crystal	space group	system	theory	remark	result
V2MnSi6	C222, No. 21	-	BEEF-vdW	-	DOS within ~0.4 eV of E_F 0.411 states/eV per atom; spin polarization ratio near the Fermi energy -18.31 %; largest atomic spin magnetic moment 0.584 Bohr magnetons
ordered V3W0.5Mo0.5	Amm2, No. 38	substitutional manganese impurity at the molybdenum site (Mn_Mo), substitution level 1/4	HSE06 hybrid DFT	-	DOS within ~0.4 eV of E_F 0.858 states/eV per atom
Ba2GaBi5	I4mm, No. 107	substitutional antimony impurity at the bismuth site (Sb_Bi) (12-fold site), substitution level 1/20	HSE06 hybrid DFT	doubtful	DOS within ~0.4 eV of E_F 0.388 states/eV per atom
SrHfCu4Al2	P-6m2	-	DFT (PBEsol)	-	DOS within ~0.4 eV of E_F 0.467 states/eV per atom
La2AlSi	Pmc21, No. 26	-	GAM	-	DOS within ~0.4 eV of E_F 1.059 states/eV per atom
Y3Ru2Al9	Immm, No. 71	substitutional germanium impurity at the aluminum site (Ge_Al) (8-fold site), substitution level 1/18	rev-vdW-DF2	-	DOS within ~0.4 eV of E_F 0.402 states/eV per atom
Hf4TaNb3N8	Pm, No. 6	-	WC	-	DOS within ~0.4 eV of E_F 0.274 states/eV per atom
WInO4	P21/c	S substituting for O (2-fold site), 1 in 16	r2SCAN meta-GGA	-	DOS within ~0.4 eV of E_F 0.338 states/eV per atom
VSnS4	P2/c, No. 13	neutral sulfur-on-tin antisite defect (S_Sn), 24 atoms/cell	r2SCAN+D3(BJ)	-	DOS within ~0.4 eV of E_F 0.273 states/eV per atom; spin polarization ratio near the Fermi energy 70.67 %; total spin magnetic moment of the cell 3.983 Bohr magnetons; largest atomic spin magnetic moment 1.390 Bohr magnetons
Ti7RhAl4C4	P-3m1, No. 164	middle one of the dopant pairs	DFT (PBEsol)	-	DOS within ~0.4 eV of E_F 0.471 states/eV per atom; pair association energy (negative favors association) -0.258 eV
Ca2ScCu9	C2/m, No. 12	-	HSE06 hybrid DFT	-	DOS within ~0.4 eV of E_F 0.407 states/eV per atom
WRu4Al3	I4/mmm	-	HSE12	-	DOS within ~0.4 eV of E_F 0.190 states/eV per atom